Calculated properties

crystal  space group  system  functional  remark  result
beta-W-type Nb3In  -  Hg dopant on an In site, 1 in every 8 substituted  DFT-HSE06  doubtful: it includes the strain energy of another functional's geometry  ΔE_sub 0.50 eV
TaWSe3Te  Imm2  -  SG4  -  DOS within ~0.4 eV of EF 0.460 states/eV per atom
KAg2  P6_3/mmc  Rb dopant on a K site, 1 in every 12 substituted  DFT-PBEsol  -  DOS within ~0.4 eV of EF 0.298 states/eV per atom
CsCuTiSe3  P2_1/m  -  PET-OMAD-S (machine-learned potential)  -  volume per atom 24.8 Å³/atom
Ta2Nb4C3  Cm  neutral Ta vacancy (site 2 of 2), relative to the pure elements, supercell of 27 atoms  mBEEF  doubtful: it includes the strain energy of another functional's geometry  formation energy E_f 4.89 eV
Y2Se3  C2/m  neutral Y vacancy (site 1 of 3), 30-atom cell  DFT-HSE06  -  calculated maximum gap around the Fermi energy 2.089 eV; calculated highest occupied to lowest unoccupied eigenvalue gap 0.000 eV
Pd5Au2Cu  I4/mmm  Ag substituting for Pd (next to 4 Au and 8 Pd), 1 in 20  DFT-HSE06  -  ΔE_sub -0.07 eV
Ti4N2PSb  P-6m2  neutral Ti antisite on the Sb site, relative to the pure elements, supercell of 32 atoms  DFT-PBEsol  -  formation energy E_f 0.41 eV
Sc3Au2Cu  P4/mmm  -  PET-OMat-S (machine-learned potential)  -  volume per atom 18.9 Å³/atom
PbGe2F6(010) slab  C2/m  film 10.4 angstroms in thickness  DFT-r2SCAN  -  surface energy γ 0.06 J m⁻²
CaMgSn2P4O16  C2/m  -  DFT-r2SCAN  doubtful  hole conductivity effective mass (directional harmonic mean) 2.152 m_e
Ag2CdGeS4  Pmn21  W substituting for Ag, 1 in 8  rev-vdW-DF2  doubtful: it includes the strain energy of another functional's geometry  ΔE_sub 2.42 eV